First-principles data

At the transition-state theory on r2SCAN+rVV10 level, the reaction [C6H5N]H* + HfCl4 → [C6H5N]HfCl3* + HCl at a full inhibitor layer of aniline (bound by aniline + OH* → C6H6N* + H2O; 2.3 per nm²), less one molecule per cell, on hydroxylated monoclinic ZrO₂(1̄11) facet bearing 4.5 bridging OH groups per square nanometer (in-plane cell area 1.33 nm², pressure of the gas 10 Pa) (remark: not checked against measurements; a higher saddle may lie on the way; from a constrained structure, not a true saddle; with estimated vibrations) shows a log10 of the net rate per site in s⁻¹ at 150 °C, ignoring competing reactions of -5.3, a log10 of the net rate per site in s⁻¹ at 250 °C, ignoring competing reactions of -1.8 and a log10 of the net rate per site in s⁻¹ at 350 °C, ignoring competing reactions of 0.6. At the rev-vdW-DF2 level, an overlayer of Mo atoms on hexagonal MoSi₂(101̄1) (Si termination) (1.07 nm² surface supercell) (remark: the surface itself rearranges; lies above a mixture of thinner and denser layers in rev-vdW-DF2; may be far too high, as forms that rebuild the surface were set aside) shows a work function for an areal density of 7.5 adsorbates per nm² of 4.27 eV, a mean atoms-in-molecules (Bader) net charge per adsorbate at 7.5 per square nanometre of 0.13 e, a work function for an areal density of 9.4 adsorbates per nm² of 4.65 eV and a mean atoms-in-molecules (Bader) net charge per adsorbate at 9.4 per square nanometre of 0.10 e. According to HSE06 (partly with r2SCAN force constants) + T-matrix and Boltzmann transport, oxygen vacancies in alpha-gallium oxide (q = +2, n_def = 1 × 10²⁰ cm⁻³, no scattering by free carriers) (remark: the same calculation in r2SCAN missed its lab check on dopants that give free carriers; the defect's scattering is probably a little low; the change in the bonds probably reaches beyond the atoms calculated; a lower structure may have been missed; this charge state may not be the stable one) has an in-plane (⊥ c) lattice thermal conductivity at 300 K of 12.2 W/m-K and a lattice thermal conductivity along the c axis at 300 K of 13.3 W/m-K. According to optB88-vdW//rev-vdW-DF2, CH₃CH(CH₃)OH adsorbed on the Ru(0001) surface with 1.9 preadsorbed EtCp ligands per nm² (1.59 nm² surface supercell) (remark: the same calculation in rev-vdW-DF2 missed its lab check on clean surfaces; the clean surface's cell may differ in width) has a weakening of adsorption relative to the clean surface (positive if weaker) of 0.04 eV.